DFT results

gaseous TeHI⁺, doublet, cation of: hydridoiodotellurium by ωB97X-D3(BJ) -> Te–H distance 1.659 Å, Te–I distance 2.558 Å, angle H-Te-I 95 degrees
gaseous TeH(NiPr2) by PBE0-D3(BJ) -> R(Te-H), central atom-ligand 1.678 Å, R(Te-N), central atom-ligand 2.009 Å, intrinsic atomic orbital partial charge on the central tellurium 0.32 e, net atomic charge of the central tellurium atom by Bader partitioning 0.68 e
gaseous TeHI⁻, doublet, anion of: hydridoiodotellurium by ωB97X-D3(BJ) -> Te–H distance 1.650 Å, Te–I distance 3.186 Å, angle H-Te-I 86 degrees
gaseous TeH(NEtMe) by PBE0-D3(BJ) -> R(Te-H), central atom-ligand 1.679 Å, R(Te-N), central atom-ligand 2.022 Å, intrinsic atomic orbital partial charge on the central tellurium 0.31 e, net atomic charge of the central tellurium atom by Bader partitioning 0.66 e